Calculated properties

crystal & space group & case & theory & result \\
\hline
K2Li4LaAcAs4 & C2/m & +1% biaxial strain in the (001) plane & r2SCAN meta-GGA & strain energy per atom 1.096 meV per atom; mean in-plane stress σ_∥ (positive = tensile) 0.678 GPa \\
AlZnBO4 & I-4 & (001)-plane biaxial strain: +1.6%, cell clamped out of plane & r2SCAN meta-GGA & strain energy per atom 5.788 meV per atom; mean in-plane stress σ_∥ (positive = tensile) 5.576 GPa \\
GaHf2N & P63/mmc & +1.5% [1-100] uniaxial strain, lateral dimensions fixed & PET-OMat-S (machine-learned potential) & strain energy per atom 2.826 meV per atom; tension-positive uniaxial stress 3.821 GPa \\
Ge2N2O & Imm2 & +0.8% biaxial strain in the (001) plane & MACE-MPA-0+D3(BJ) (machine-learned potential) & strain energy per atom 1.037 meV per atom; mean in-plane stress σ_∥ (positive = tensile) 1.515 GPa \\
NiHg & Pm-3m & (001) biaxial strain, ε = -1.5% & PET-MAD-S 1.6 (machine-learned potential) & strain energy per atom 0.389 meV per atom; mean in-plane stress σ_∥ (positive = tensile) -0.232 GPa \\
MgAgAl4 & C2/m & +0.8% biaxial strain in the (001) plane & PET-OMat-S (machine-learned potential) & strain energy per atom 0.488 meV per atom; mean in-plane stress σ_∥ (positive = tensile) 0.571 GPa \\
In2AlAsSb2 & I-4m2 & +4.5% biaxial strain in the (001) plane, other dimensions held & PET-OMat-S (machine-learned potential) & strain energy per atom 36.23 meV per atom; mean in-plane stress σ_∥ (positive = tensile) 3.626 GPa \\
TaPt & Cmcm & -1.5% biaxial strain in the (010) plane & EAM (force field) & strain energy per atom 6.626 meV per atom; mean in-plane stress σ_∥ (positive = tensile) -4.213 GPa \\
B2 AuMg & Pm-3m & +2.25% biaxial strain in the (001) plane & EAM (force field) & strain energy per atom -2.863 meV per atom; mean in-plane stress σ_∥ (positive = tensile) -0.964 GPa \\
ordered PbSbO2Br0.5Cl0.5 & Amm2 & +0.8% [001] uniaxial strain & r2SCAN meta-GGA & strain energy per atom 0.156 meV per atom; tension-positive uniaxial stress 0.315 GPa \\
wurtzite CdTe & P63mc & +2% biaxial strain in the (11-20) plane & DFT (PBEsol) & strain energy per atom 5.346 meV per atom; mean in-plane stress σ_∥ (positive = tensile) 1.260 GPa \\
Pb3Sn3S2Se4 & P-3m1 & +1.5% uniaxial strain along [1-100] & DFT (PBEsol) & strain energy per atom 1.081 meV per atom; tension-positive uniaxial stress 0.884 GPa \\
ordered TlAuSe1.5S0.5 & Amm2 & +2.4% [010] uniaxial strain, lateral dimensions fixed & HISS & strain energy per atom 1.690 meV per atom; tension-positive uniaxial stress 0.812 GPa \\
ordered In0.25Ga0.5Al0.25P & P-4m2 & (001) biaxial strain, ε = +1% & GFN1-xTB (tight binding) & strain energy per atom 1.358 meV per atom; mean in-plane stress σ_∥ (positive = tensile) 0.936 GPa \\
SrLiNaSiO4 & I-4 & (001) biaxial strain, ε = -2% & r²SCAN+D4 & strain energy per atom 4.781 meV per atom; mean in-plane stress σ_∥ (positive = tensile) -3.211 GPa \\
Sn5GeSi4C2 & Cm & +2% biaxial strain in the (001) plane, other dimensions held & HSEsol & strain energy per atom 11.28 meV per atom; mean in-plane stress σ_∥ (positive = tensile) 4.065 GPa \\
ordered Mg0.2Zn0.8S0.8Se0.2 & R3m & (0001) biaxial strain, ε = +2% & DFT (PBEsol) & strain energy per atom 6.796 meV per atom; mean in-plane stress σ_∥ (positive = tensile) 2.596 GPa \\
K4H2ClBr & P2/m & (001) biaxial strain, ε = -3% & r2SCAN meta-GGA & strain energy per atom 4.545 meV per atom; mean in-plane stress σ_∥ (positive = tensile) -0.885 GPa \\
ordered Sc0.25Al0.75N & R3m & (0001) biaxial strain, ε = +1.5% & PET-MAD-S 1.6 (machine-learned potential) & strain energy per atom 6.488 meV per atom; mean in-plane stress σ_∥ (positive = tensile) 5.968 GPa \\
ReO3-type tungsten trioxide & - & +4.5% shear deformation between [001] and [110] & r2SCAN meta-GGA & strain energy per atom 6.477 meV per atom; shearing stress 3.376 GPa \\
KTaO3 & Pm-3m & +2.4% uniaxial strain along [001], other dimensions held & DFT (PBEsol) & strain energy per atom 9.474 meV per atom; tension-positive uniaxial stress 9.572 GPa \\
NiRu2 & P-3m1 & (0001) biaxial strain, ε = +0.8% & PET-OMat-S (machine-learned potential) & strain energy per atom 2.840 meV per atom; mean in-plane stress σ_∥ (positive = tensile) 4.269 GPa \\
BaLaCuO4 & I4mm & +2% biaxial strain in the (001) plane & MACE-MPA-0 (machine-learned potential) & strain energy per atom 4.071 meV per atom; mean in-plane stress σ_∥ (positive = tensile) 1.956 GPa \\
ordered Ba0.5Sr0.5SnN2 & I-4 & -1% [110] uniaxial strain & r²SCAN+rVV10 & strain energy per atom 0.201 meV per atom; tension-positive uniaxial stress -0.363 GPa \\